Computed values

## Ge4SSeTe2 (#160)
DFT (PBEsol) results
remark: without LO-TO splitting
top zone-centre optical mode: 306 1/cm

## Cd4SSe3 (Pmn21)
DFT (PBEsol) results
lowest Γ-point phonon frequency excluding acoustic modes (imaginary reported as negative): 33.58 1/cm

## CoCd2O3 (#9)
DFT (PBEsol) results
remark: not the ground state
formation energy per atom: -0.8 eV per atom

## SrCdSn2P4 (#82)
DFT (r2SCAN) results
directionally averaged hole effective mass (harmonic mean): 0.257 mₑ

## CaMg3Ge8 (R-3m)
DFT (PBEsol) results
V/N: 21 A^3/atom

## Fe2GaV (#225)
HISS results
V/N: 11 A^3/atom

## LuGeBi (#63)
DFT (r2SCAN) results
formation energy per atom: -0.5 eV per atom

## TaNbCu3Al3 (P4mm), -3% biaxial strain in the (001) plane
DFT (PBEsol) results
lowest Γ-point phonon frequency excluding acoustic modes (imaginary reported as negative): 113.0 1/cm

## CSe2 (Cmce)
PET-OMAD-S+D3(BJ) (machine-learned potential) results
remark: doubtful: it relaxed to a cell whose proportions differ from the given one's by over 8%
V/N: 24 A^3/atom

## Sc3Al2N5 (#166), (0001)-plane biaxial strain: +1%
hybrid DFT (HSE06) results
unit-cell parameter a: 3.092 angstrom
c: 37.06 angstrom
ρ: 4.203 g cm⁻³
mean nearest-neighbour (NN) spacing: 2.152 angstrom
minimum distance from N to its nearest neighbors: 2.111 angstrom
longest N bond length in the first coordination shell: 2.215 angstrom

## SbRh3 (#221)
hybrid DFT (HSE06) results
V/N: 15 A^3/atom

## LaYCuGe (#38)
hybrid DFT (HSE06) results
transverse acoustic velocity v_T in polycrystalline form: 2.317 km s⁻¹
elastic-constant Debye temperature T_D: 262.8 K